DFT results

Formula; Space group; Method; Result
Li16Nb2ON8; R-3; r²SCAN + SOC; "valence-band spin-splitting energy 0.00 meV; valence-band spin-splitting constant 0.00 eV Å; conduction-band spin splitting 0.00 meV; linear spin-splitting coefficient of the conduction band 0.00 eV Å"
orthorhombic Y2Mo3O12; Pba2; r²SCAN + SOC; "valence-band spin-splitting energy 4 meV; conduction-band spin splitting 0.00 meV"
Cs2TiNb6O18; P-3m1; r²SCAN + SOC; "valence-band spin-splitting energy 0.00 meV; valence-band spin-splitting constant 0.00 eV Å; conduction-band spin splitting 0.00 meV; linear spin-splitting coefficient of the conduction band 0.00 eV Å"
triclinic C10H16N10OS2; P-1; r²SCAN + SOC; "valence-band spin-splitting energy 0.00 meV; valence-band spin-splitting constant 0.00 eV Å; conduction-band spin splitting 0.00 meV; linear spin-splitting coefficient of the conduction band 0.00 eV Å"